Simulation summary

| Crystal | Case | Functional | Result |
|---|---|---|---|
| boron-doped Hf₀.₅Zr₀.₅O₂, monoclinic P21/c polymorph, 6.25% cation-site substitution, 1.56% of O sites vacant as compensation | σ = 0, single SQS configuration, Hf₁₅Zr₁₅B₂O₆₃ | r2SCAN+rVV10 | mean Z* of B 2.49 e; mean Z* of Hf 5.17 e; mean Z* of Zr 5.18 e; mean Z* of O -2.54 e |
| boron-doped ZrO₂, monoclinic P21/c polymorph, 12.5% cation-site substitution, 3.12% of O sites vacant as compensation | σ = 0, single SQS configuration, Zr₂₈B₄O₆₂ | r2SCAN+rVV10 | mean Z* of B 2.59 e; mean Z* of Zr 5.20 e; mean Z* of O -2.52 e |